Calculated properties

Compound & Case & Method & Remark & Result \\
\hline
bare Ru(0001) surface & ordered monolayer of the phosphonic acid C12H27O3P (R-PO(OH)2 → RPO3* + H2, R = dodecyl) & r2SCAN+rVV10 on rev-vdW-DF2 geometries & not checked against measurements; a small difference, which magnifies errors & ΔE per added molecule (3.17 → 3.97 molecules/nm², ΔE < 0 favorable) -3.4 eV; ΔE per added molecule (3.97 → 4.54 molecules/nm², ΔE < 0 favorable) -3.4 eV \\
a-SiO$_{2}$ with Si-CH$_{3}$ species at an areal density of 4.1 nm⁻² & etch step (*O)3Si(CH3) + HCl(g) → (*O)2SiCl(CH3) + *OH (HCl breaking the Si-O back bond), initial coordination shell of the reacting Si: 3 O at 1.61, 1.64 and 1.66 Å plus 1 C at 1.84 Å, scissile bond 1.66 Å, supercell area 1.45 nm² & HSE06-D3(BJ)//r2SCAN+rVV10 & r2SCAN+rVV10 missed its lab check on barriers; may include the release of crowding strain; one patch of a glass that a learned potential made; one site of one small amorphous model & E$_{a}$ (from the adsorbed state) 1.44 eV; E(TS) − E(separated reactants) 1.04 eV; ΔE‡_rev 2.09 eV \\